Calculated properties

According to vdW-DF-cx, Ag-site Cd (site 1 of 3) in Ag3CsF6 (P1, No. 1) (1 in 9) (remark: doubtful: it includes the strain energy of another functional's geometry) has an energy of substitution of -2.74 eV.